DFT results

- Zr₅Sn₃S (space group P6₃/mcm), DFT-r2SCAN optimised crystal structure: HSE06 + Boltzmann transport with a constant mean free path (remark: the same calculation in r2SCAN missed its lab check; so anisotropic that a polycrystal's value can lie far from the mean) apparent carrier density from the size of the mean Hall coefficient at 295 K 12.4 ×10²² cm⁻³, Hall mobility at 295 K per nm of mean free path 0.165 cm²/(V s)
- Fe₃Al₂Si₄ (space group Cmcm), r2SCAN-relaxed structure, a < c < b: PBEsol + Boltzmann transport with a constant mean free path (remark: the same calculation in r2SCAN missed its lab check; so anisotropic that a polycrystal's value can lie far from the mean) apparent carrier density from the size of the mean Hall coefficient at 295 K 0.275 ×10²² cm⁻³
- LuAg₂ (space group I4/mmm), DFT-r2SCAN optimised crystal structure: r2SCAN + SOC + Boltzmann transport with a constant mean free path (remark: the same calculation in r2SCAN missed its lab check) apparent carrier density from the size of the mean Hall coefficient at 295 K 6.74 ×10²² cm⁻³, Hall mobility at 295 K per nm of mean free path 0.573 cm²/(V s)
- LaRu₂Al₂B (space group P4/mmm), DFT-r2SCAN optimised crystal structure: PBEsol + Boltzmann transport with a constant mean free path (remark: the same calculation in r2SCAN missed its lab check) apparent carrier density from the size of the mean Hall coefficient at 295 K 1.02 ×10²² cm⁻³, Hall mobility at 295 K per nm of mean free path 2.57 cm²/(V s)
- Li₂BaMg₂Ge₂ (space group R3̄m), DFT-r2SCAN optimised crystal structure: HSE06 + Boltzmann transport with a constant mean free path (remark: the same calculation in r2SCAN missed its lab check; its Fermi surface is small, so slight doping could change this greatly) apparent carrier density from the size of the mean Hall coefficient at 295 K 0.0416 ×10²² cm⁻³, Hall mobility at 295 K per nm of mean free path 2.02 cm²/(V s)
- pyrite-type rhodium ditelluride, DFT-r2SCAN optimised crystal structure: PBEsol + Boltzmann transport with a constant mean free path (remark: the same calculation in r2SCAN missed its lab check) apparent carrier density from the size of the mean Hall coefficient at 295 K 3.36 ×10²² cm⁻³, Hall mobility at 295 K per nm of mean free path 1.27 cm²/(V s)
- bcc calcium, DFT-r2SCAN optimised crystal structure: HSE06 + Boltzmann transport with a constant mean free path (remark: the same calculation in r2SCAN missed its lab check; the lattice has imaginary phonons at 295 K in one or more functionals) apparent carrier density from the size of the mean Hall coefficient at 295 K 4.60 ×10²² cm⁻³, Hall mobility at 295 K per nm of mean free path 1.30 cm²/(V s)
- Pt5GaP (space group P4/mmm), r2SCAN structure: PBEsol + Boltzmann transport with a constant mean free path (remark: the same calculation in r2SCAN missed its lab check; the lattice has imaginary phonons at 295 K in one or more functionals) apparent carrier density from the size of the mean Hall coefficient at 295 K 1.47 ×10²² cm⁻³, Hall mobility at 295 K per nm of mean free path 1.14 cm²/(V s)
- Mo₃Al₂C (space group P4₁32), DFT-r2SCAN optimised crystal structure: r2SCAN + Boltzmann transport with a constant mean free path (remark: this method missed its lab check) apparent carrier density from the size of the mean Hall coefficient at 295 K 0.704 ×10²² cm⁻³, Hall mobility at 295 K per nm of mean free path 3.72 cm²/(V s)
- TlCu₄S₃ (space group P4/mmm), DFT-r2SCAN optimised crystal structure: LAK + Boltzmann transport with a constant mean free path (remark: the same calculation in r2SCAN missed its lab check; so anisotropic that a polycrystal's value can lie far from the mean) apparent carrier density from the size of the mean Hall coefficient at 295 K 0.923 ×10²² cm⁻³, Hall mobility at 295 K per nm of mean free path 2.34 cm²/(V s)
- Y₂Ir₃Si₅ (space group Ibam), r²SCAN geometry, c < a < b setting: r2SCAN + SOC + Boltzmann transport with a constant mean free path (remark: the same calculation in r2SCAN missed its lab check) apparent carrier density from the size of the mean Hall coefficient at 295 K 3.23 ×10²² cm⁻³, Hall mobility at 295 K per nm of mean free path 0.530 cm²/(V s)
- KAu₅ (space group P6/mmm), DFT-r2SCAN optimised crystal structure: PBEsol + Boltzmann transport with a constant mean free path (remark: the same calculation in r2SCAN missed its lab check) apparent carrier density from the size of the mean Hall coefficient at 295 K 2.28 ×10²² cm⁻³, Hall mobility at 295 K per nm of mean free path 1.56 cm²/(V s)
- YZn₃ (space group Pnma), geometry optimized at the r²SCAN level, axis convention b < a < c: r2SCAN + SOC + Boltzmann transport with a constant mean free path (remark: the same calculation in r2SCAN missed its lab check) apparent carrier density from the size of the mean Hall coefficient at 295 K 1.89 ×10²² cm⁻³, Hall mobility at 295 K per nm of mean free path 1.88 cm²/(V s)
- CdPd₃O₄ (space group Pm3̄n), DFT-r2SCAN optimised crystal structure: LAK + Boltzmann transport with a constant mean free path (remark: the same calculation in r2SCAN missed its lab check; it has a gap, or nearly one, in some functional, so may be no metal; the mean Hall coefficient's sign depends on the scattering that is assumed) apparent carrier density from the size of the mean Hall coefficient at 295 K 0.385 ×10²² cm⁻³, Hall mobility at 295 K per nm of mean free path 1.29 cm²/(V s)
- W₂B (ditungsten boride) (space group I4/mcm), DFT-r2SCAN optimised crystal structure: HSE06 + Boltzmann transport with a constant mean free path (remark: the same calculation in r2SCAN missed its lab check; the lattice has imaginary phonons at 295 K in one or more functionals) apparent carrier density from the size of the mean Hall coefficient at 295 K 3.06 ×10²² cm⁻³, Hall mobility at 295 K per nm of mean free path 2.27 cm²/(V s)
- HfCd (space group P4/nmm), DFT-r2SCAN optimised crystal structure: LAK + Boltzmann transport with a constant mean free path (remark: the same calculation in r2SCAN missed its lab check) apparent carrier density from the size of the mean Hall coefficient at 295 K 1.94 ×10²² cm⁻³, Hall mobility at 295 K per nm of mean free path 1.89 cm²/(V s)
- PdHg (space group P2₁3), DFT-r2SCAN optimised crystal structure: HSE06 + Boltzmann transport with a constant mean free path (remark: the same calculation in r2SCAN missed its lab check) apparent carrier density from the size of the mean Hall coefficient at 295 K 6.33 ×10²² cm⁻³, Hall mobility at 295 K per nm of mean free path 0.753 cm²/(V s)
- Sc₃Ni₂Si₃ (space group Cmcm), relaxed using the r2SCAN functional, a the shortest axis and c the longest: HSE06 + Boltzmann transport with a constant mean free path (remark: the same calculation in r2SCAN missed its lab check) apparent carrier density from the size of the mean Hall coefficient at 295 K 1.90 ×10²² cm⁻³, Hall mobility at 295 K per nm of mean free path 1.15 cm²/(V s)
- Mo₃NiB₃ (space group Cmcm), relaxed using the r2SCAN functional, a the shortest axis and c the longest: r2SCAN + Boltzmann transport with a constant mean free path (remark: this method missed its lab check) apparent carrier density from the size of the mean Hall coefficient at 295 K 2.64 ×10²² cm⁻³, Hall mobility at 295 K per nm of mean free path 1.64 cm²/(V s)
- YB₄ (yttrium tetraboride) (space group P4/mbm), DFT-r2SCAN optimised crystal structure: PBEsol + Boltzmann transport with a constant mean free path (remark: the same calculation in r2SCAN missed its lab check; so anisotropic that a polycrystal's value can lie far from the mean) apparent carrier density from the size of the mean Hall coefficient at 295 K 1.08 ×10²² cm⁻³, Hall mobility at 295 K per nm of mean free path 1.90 cm²/(V s)
- CaCu5 (space group P6/mmm), r2SCAN structure: LAK + Boltzmann transport with a constant mean free path (remark: the same calculation in r2SCAN missed its lab check) apparent carrier density from the size of the mean Hall coefficient at 295 K 4.59 ×10²² cm⁻³, Hall mobility at 295 K per nm of mean free path 1.42 cm²/(V s)
- CaPdIn2 (space group Cmcm), r2SCAN structure, axes a < c < b: r2SCAN + Boltzmann transport with a constant mean free path (remark: this method missed its lab check; the bands' parts of the mean Hall coefficient nearly cancel, so unequal scattering could change even its sign) apparent carrier density from the size of the mean Hall coefficient at 295 K 7.55 ×10²² cm⁻³, Hall mobility at 295 K per nm of mean free path 0.525 cm²/(V s)
- L12 CuAu₃, DFT-r2SCAN optimised crystal structure: LAK + Boltzmann transport with a constant mean free path (remark: the same calculation in r2SCAN missed its lab check) apparent carrier density from the size of the mean Hall coefficient at 295 K 8.93 ×10²² cm⁻³, Hall mobility at 295 K per nm of mean free path 0.719 cm²/(V s)
- WRh₃ (space group P6₃/mmc), DFT-r2SCAN optimised crystal structure: LAK + Boltzmann transport with a constant mean free path (remark: the same calculation in r2SCAN missed its lab check) apparent carrier density from the size of the mean Hall coefficient at 295 K 4.40 ×10²² cm⁻³, Hall mobility at 295 K per nm of mean free path 1.34 cm²/(V s)